First-principles data

crystal & symmetry & system & functional & remark & result \\
\hline
Mg$_{2}$ScCu$_{3}$ & P4/mmm & - & DFT (PBEsol) & without LO-TO splitting & top optical phonon 268 cm⁻¹ \\
MgZnGeSiP$_{4}$ & I$\bar{4}$ & - & DFT-LDA & - & energy of formation -0.30 eV per atom \\
Mg$_{4}$TaNbN$_{6}$ & C2 & - & DFT (PBEsol) & - & mean electron mass 0.39 electron masses \\
Sr$_{2}$C$_{3}$ & Pnnm & - & DFT (PBEsol) & doubtful & mean electron mass 0.65 electron masses \\
InAl$_{3}$As$_{4}$ & Pm & - & DFT (PBEsol) & - & density 4.265 g/cm³; mean distance to the nearest neighbour 2.474 Å; lattice constant a 6.701 Å; lattice constant b 4.079 Å; lattice constant c 7.058 Å; β of the conventional cell 90.05 ° \\
ZrNiCu4 & F-43m & - & r2SCAN meta-GGA & - & density of states within about 0.2 eV of the Fermi level 0.409 states/eV per atom \\
CaAg$_{3}$B & P$\bar{6}$m2 & - & MACE-MPA-0 (machine-learned potential) & - & volume 18.8 Å³ per atom \\
ZrTe & P-6m2 & +0.75% uniaxial strain along [11-20] & r2SCAN meta-GGA & - & mean transverse strain -0.217 % \\
ZrTi & P$\bar{6}$m2 & superlattice period 3 + 3 & DFT (PBEsol) & - & density of states within about 0.4 eV of the Fermi level 1.312 states/eV per atom; Drude plasma energy (mean over directions) 3.142 eV; Drude plasma energy (in the basal plane) 3.463 eV; Drude plasma energy (along c) 2.370 eV; resistivity times mean free path, ρλ (mean over directions) 17.33 10⁻¹⁶ Ω m²; resistivity times mean free path, ρλ (in the basal plane) 14.86 10⁻¹⁶ Ω m² \\
Cr$_{2}$Rh & Fd$\bar{3}$m & - & HISS & - & density of states within about 0.2 eV of the Fermi level 0.390 states/eV per atom; shear modulus (Hill average) 152.9 GPa; Young's modulus (Hill average) 392.8 GPa; elastic constant C11 450.9 GPa; elastic constant C12 230.3 GPa; elastic constant C44 190.3 GPa \\
TiNbGe & P4/nmm & - & LDA (VWN) & - & density of states within about 0.2 eV of the Fermi level 0.651 states/eV per atom \\
BaPtAlIn & Cm & - & DFT (PBEsol) & doubtful & density of states within about 0.4 eV of the Fermi level 0.606 states/eV per atom \\
Ag$_{3}$BiTe$_{4}$ & I$\bar{4}$2m & - & vdW-DF-cx & - & volume 34.2 Å³ per atom \\
SnPb$_{3}$C$_{2}$Ge$_{2}$ & Pmm2 & - & r2SCAN meta-GGA & - & volume 24.2 Å³ per atom \\
Sr2Li2CoO2S2 & I4/mmm & -0.75% uniaxial strain along [001] & MACE-MPA-0 (machine-learned potential) & doubtful: it relaxed to a cell whose proportions differ from the given one's by over 8% & volume 16.1 Å³ per atom \\
KBeP & P$\bar{6}$m2 & - & HSEsol & - & mean electron mass 0.49 electron masses \\